## ScAg2Au8 (space group C2/m)
r2SCAN meta-GGA results
Ag–Au nearest-neighbor distance: 2.89 angstrom
smallest gold–gold separation d_min: 2.89 angstrom
Sc–Au nearest-neighbor distance: 2.89 angstrom